According to r2SCAN+rVV10, the reaction AsH3(g) → AsH2* + H* (dissociative adsorption) at neighbouring atoms of two dimers in one row (bare Si and bare Si) on bare silicon (001) wafer surface, 2×1 reconstructed (2.36 nm² cell) (remark: this method missed its lab check on barriers; a state with two lone dangling bonds may have a lower, spin-polarized form) has an activation barrier relative to the adsorbed state of 0.26 eV, a transition state energy with respect to the isolated reactants of -0.75 eV and an Ea,rev of 1.64 eV.